Within PBEsol0, PbSe₂ (space group Pbcn) is found to have a calculated band gap of 1.10 eV.
Within hybrid DFT (HSE06), In₆NP₄As (space group P3m1) is found to have a calculated band gap of 0.00 eV.
Within SCAN0, AuRhO2 (space group R-3m) (+5.4% shear strain between [1-100] and [0001]) is found to have a calculated band gap of 2.55 eV.
Within hybrid DFT (HSE06), NbScMg₂O₆ (space group Fm3̄m) is found to have a calculated band gap of 2.45 eV.
HgSnPbSe₃ (space group Imm2) was studied in hybrid DFT (HSE06), where its calculated band gap equals 0.00 eV.
Within hybrid DFT (HSE06), Al₃InSb₃As (space group P3m1) (biaxial ε_∥ = -1%, (112̄0) plane) is found to have a calculated band gap of 0.34 eV.
Zn₂MgSSe₂ (space group P3m1) was studied in r2SCAN0, where its calculated band gap equals 1.80 eV.
SbAlPAs (space group R3m) was studied in r2SCAN+rVV10, where its calculated band gap equals 0.00 eV.
Ge₃Sn₃Si₂ (space group Cm) (biaxial ε_∥ = +1.5%, (001) plane) was studied in DFT (LDA), where its calculated band gap equals 0.00 eV.
BiCu₂Ba₂Sb (space group P4̄m2) was studied in optB86b-vdW, where its calculated band gap equals 0.00 eV.
CuPtBa₂Sb₂ (space group P6̄m2) (biaxial ε_∥ = +3%, (0001) plane) was studied in DFT-PBEsol, where its calculated band gap equals 0.00 eV.
Within DFT (r2SCAN), ZrMgS₂ (space group P6₃/mmc) is found to have a calculated band gap of 0.57 eV.
Within DFT-PBEsol, Mn2IrRh2PtAl2 (space group I-4) is found to have a calculated band gap of 0.00 eV.
V₂CaO₆ (space group C2/m) (-1.5% uniaxial deformation along [010]) was studied in DFT-PBEsol, where its calculated band gap equals 2.81 eV.
B₄P₃As (space group I4̄2m) (-3% [001] uniaxial strain, lateral dimensions fixed) was studied in GFN1-xTB (tight binding), where its calculated band gap equals 1.45 eV.
C₁₈F₁₂ (space group C2/c) was studied in SOGGA11-X, where its calculated band gap equals 4.81 eV.